formula; symmetry; case; theory; remark; result
Gd_Hf defect at the head-to-tail 90° (011) domain wall in Pca21 HfO₂; -; a twin that exchanges b and c, by the operation (a,c,b), charge -1, defect at (0.5, 0.5, 0) of the non-polar parent's cell, one defect per 74 Å² of wall, wall moving with oxygen staying in its cation tetrahedron; PBEsol on r²SCAN+rVV10 geometries; not checked against measurements; barrier for the same area of wall without the defect 0.079 eV
an O vacancy with added NH near the interface of Si4O5N2 on Si(001); -; 0.3 Å into the amorphous Si4O5N2 from interface 1; TASK; "one site in one model; one charge is only metastable; the passivant doesn't stay bonded at the defect; the same calculation in HSE06 missed its lab check"; transition level above valence band of Si (0/-1) 3.43 eV
rutile TiO₂ with 1 Ti replaced by Mg and 1 oxygen vacancy in a supercell of 8 formula units; -; lowest arrangement found, (001) film at 0% biaxial strain, space group Cm, the ideal rutile cell's axes a ≤ b, single domain at 0 K and fixed strain; DFT-PBEsol; "the same calculation in r2SCAN+rVV10 missed its lab check; the cell is polar, so this may be a frozen ferroelectric's response; undoped rutile TiO2 comes out much too soft"; "mean static permittivity 104; static permittivity normal to the film 138; static permittivity along a 86.8; static permittivity along b 86.8; static permittivity along c 138"
Pca2₁ Hf₀.₅Zr₀.₅O₂ with In on 12.5% and Ta on 12.5% of the cation sites; -; stress-free, one quasi-random Hf12Zr12In4Ta4O64 cell, uniform polarization reversal with oxygen crossing the cation planes, through Pbcm; HSE06 on r²SCAN+rVV10 geometries; -; calculated band gap (at the transition state) 5.10 eV
a-Si₃N₄ with 4.3 NH₂/nm² and 4.3 NH/nm²; -; "reaction BuCCH → C6H10* (in which the surface's Si-N bond parts; BuCCH = 1-hexyne), 1.16 nm² cell, gas at 10 Pa"; transition-state theory on optB88-vdW//r²SCAN+rVV10; "r2SCAN+rVV10 missed its lab check on sticking probabilities; its edge-sharing tetrahedra may be unusually reactive; one patch of a glass that a learned potential made; the slab has a lower form; with estimated vibrations"; log10 of the rate constant of the reaction from the adsorbed state in s⁻¹ (250 °C) -10.2
ceria (CeO2); Fm-3m; interstitial Na, with the pure elements as reservoirs; r²SCAN with HSE06 band edges; "a lower state may be missing; not checked against measurements"; "formation energy with Fermi level in mid gap -0.40 eV; most stable charge with Fermi level in mid gap 1 e"
InGaZnO4; P2/m; Sn on Ga's site next to a vacancy of Zn, with its cations ordered, in its lowest form at each charge; DFT-r2SCAN; not checked against measurements; "lowest principal value of the elastic dipole (positive if it expands the crystal) (charge -1, Fermi level at the valence band top) 3.4 eV; middle principal value of the elastic dipole (positive if it expands the crystal) (charge -1, Fermi level at the valence band top) 8.7 eV; highest principal value of the elastic dipole (positive if it expands the crystal) (charge -1, Fermi level at the valence band top) 9.2 eV"
monoclinic ZrO₂; P2₁/c, monoclinic; N interstitial defect (Nᵢ), charge 0, spin 1/2, about C1 symmetry, nucleus: Zr with 7 O at 2.10 to 2.32 Å and 1 N at 2.20 Å, 2.2 Å from the atom with the most spin; r²SCAN on HSE06 geometries; "this charge is never the stable one; the isotropic part lacks core polarization; in a test radical the isotropic part was over 25% off the all-electron value"; axial ⁹¹Zr hyperfine coupling b (A∥ = a + 2b) -0.89 MHz
dissociative attachment process e + SnCl₂(NH₂)₂ → Cl + SnCl(NH₂)₂⁻ in the gas phase; -; -; CCSD(T)//ωB97X-D3(BJ); not checked against measurements; thermochemical threshold energy at 0 K 1.00 eV
gallium zinc oxide (amorphous, 1 Ga per 1 Zn); -; "Ga atom (bonded to 5 O; 3.72 Å from the defect) at interstitial H (charge +1; as a hydroxyl; nearest metals Ga at 2.4 Å, Ga at 2.4 Å, Ga at 2.9 Å, Ga at 3.1 Å and Ga at 3.7 Å)"; DFT-r2SCAN; "such values missed their lab check; a learned potential made the glass"; "quadrupole coupling C_Q of ⁷¹Ga -9.7 MHz; field-gradient asymmetry η 0.72"
gas-phase dissociative ionization e⁻ + CH2NMe2 → NMe2⁺ + CH2 + 2 e⁻; -; parent molecule: dimethylaminomethyl radical; PBE0-D3(BJ)//ωB97X-D3(BJ); "not checked against measurements; a ground state's spin is unsure; the ion is taken intact, though it has a lower isomer"; thermochemical threshold energy at 0 K 12.75 eV
the gas-phase dissociative ionization e⁻ + SiH2(NHtBu) → SiH(NHtBu) + H⁺ + 2 e⁻; -; -; B2GP-PLYP-D3(BJ)//ωB97X-D3(BJ); not checked against measurements; thermochemical threshold energy at 0 K 15.70 eV